DFT results

Q: What does PET-OMat-S (machine-learned potential) give for WRu3Si2 (space group P4/mmm)?
A: The min. optical phonon freq. at Γ (imag. as negative) is 76.72 1/cm.

Task: estimate the DFT (PBEsol) result for Ba2GaAl (space group R3m) (+3% biaxial strain in the (0001) plane).
Answer: min. optical phonon freq. at Γ (imag. as negative) 48.18 1/cm

Q: What does DFT (PBEsol) give for KNa4CuO2Se (space group P4/mmm) (+3% uniaxial strain along [001])?
A: The min. optical phonon freq. at Γ (imag. as negative) is 69.42 1/cm, the mean clamped-ion dielectric constant is 3.655 and the direction-averaged n(0) is 1.912.

Task: estimate the DFT (PBEsol) result for CuSTe<sub>2</sub> (space group No. 8).
Answer: min. optical phonon freq. at Γ (imag. as negative) 55.55 1/cm

Q: What does PET-OMat-S (machine-learned potential) give for La2AgAuIn2Ga4 (space group C2) (-1.6% biaxial strain in the (001) plane)?
A: The min. optical phonon freq. at Γ (imag. as negative) is 37.62 1/cm.

Task: estimate the PET-OMat-S (machine-learned potential) result for Al<sub>6</sub>RhRu<sub>5</sub> (space group No. 123).
Answer: min. optical phonon freq. at Γ (imag. as negative) 69.03 1/cm

Task: estimate the r2SCAN meta-GGA result for AsPRh<sub>3</sub> (space group No. 24) (+0.8% biaxial strain in the (100) plane).
Answer: min. optical phonon freq. at Γ (imag. as negative) -49.33 1/cm

Task: estimate the HISS result for Cu<sub>2</sub>HfLa (space group No. 123).
Answer: min. optical phonon freq. at Γ (imag. as negative) 65.89 1/cm